Computed values

abstraction AlH(CH₃)₂(g) + NH₂(g) → AlH(CH₂)(CH₃)(g) + NH₃(g) by ωB97X-D3(BJ) => first product's Hirshfeld charge on aluminum 0.52 e, new N–H bond length in the second product 1.01 Å, N–H Mayer bond order in the second product (new bond) 1.00, partial atomic charge of nitrogen in the second product (Hirshfeld method) -0.33 e